{"compound": "TiMn2S6", "system": "isolated sheet", "method": "r2SCAN meta-GGA", "maximum local spin moment [μB]": 3.082}
{"compound": "CaCoMnGe2", "space_group": "I-4m2", "system": "neutral Co vacancy, 25-atom cell", "method": "r2SCAN+rVV10", "maximum local spin moment [μB]": 3.427}
{"compound": "Be2H3BO5", "space_group": "P1", "system": "neutral vacant H site (VH) (site 1 of 3), 33 atoms/cell", "method": "PBE0-1/3", "remark": "doubtful: the result may have an error that comes from the set-up or the analysis", "maximum local spin moment [μB]": 0.337}
{"compound": "HfVSnS6", "space_group": "Cm", "method": "GGA-PBEsol", "maximum local spin moment [μB]": 1.217}